When B6As (Pmna) is calculated with the RPA on formation and cohesion (on r2SCAN's orbitals), the cohesive energy by the RPA is 5.24 eV per atom and the formation energy by the RPA is -0.04 eV per atom.
We ran r²SCAN on LaMo3N5 (Pma2, No. 28) and found that its net moment is 0.00 μB/atom.